DFT results

Task: estimate the rev-vdW-DF2 result for Mn 6-mer on clean Si(100) reconstructed p(2×2) with buckled dimers (most stable cluster geometry obtained, surface reaction not included) (remark: the same calculation in r2SCAN+rVV10 missed its lab check; an atom lies within the surface; may include a change of the surface itself; the intact adatom is only metastable; the flat form isn't level).
Answer: energy to detach one atom as an isolated adatom 0.89 eV